A pair made of Sc incorporated on the Zr sublattice and an O-site vacancy in monoclinic zirconium(IV) oxide (charge +2, spin 1/2, on the O site with 3 Zr at a mean 2.09 Å, about C1 symmetry, nucleus: Zr with 7 O at 2.03 to 2.27 Å, 2.22 Å from the atom with the most spin) was studied in HSE06 (remark: the isotropic part lacks core polarization), where its Zr-91 spin-dipolar hyperfine constant A_dip (A∥ = A_iso + 2A_dip) equals -0.46 MHz.

Within HSE06, a pair made of La incorporated on the Zr sublattice and W incorporated on the Hf sublattice in ordered Hf0.5Zr0.5O2 in Pc (polar orthorhombic phase, Hf and Zr in alternate (001) planes, charge 0, spin 1/2, about C1 symmetry, nucleus: Zr with 7 O at 2.03 to 2.26 Å, 3.48 Å from the atom with the most spin) (remark: hardly checked against measurements for such a metal; the isotropic part lacks core polarization) is found to have a Zr-91 spin-dipolar hyperfine constant A_dip (A∥ = A_iso + 2A_dip) of -0.43 MHz.